DFT results

When AlOsReMo (#216) is calculated with r2SCAN, the ratio of the density of states at the Fermi level to its mean on the emptier side is 0.64 and the mean density of states on the emptier side is 0.57 per eV per atom. We ran r2SCAN on TaCsTe3 (#194) and found that its ratio of the density of states at the Fermi level to its mean on the emptier side is 0.59 and its mean density of states on the emptier side is 0.59 per eV per atom.